DFT results

Task: estimate the HSE06 result for Mg2SiGeAs4 in I-4, No. 82.
Answer: calculated band-gap energy 1.85 eV

Task: estimate the HSE06+D3(BJ) result for SbTe2 in C2/m, No. 12.
Answer: calculated band-gap energy 0.42 eV

Task: estimate the HSE06 result for the copper mercury indium sulfide CuHg2InS4 in Cm, No. 8 (in the CuHg2InSe4 lattice).
Answer: calculated band-gap energy 0.44 eV

Q: What does MS0 give for the sodium potassium chloride NaK2Cl3 in I4/mmm, No. 139?
A: The calculated band-gap energy is 5.85 eV.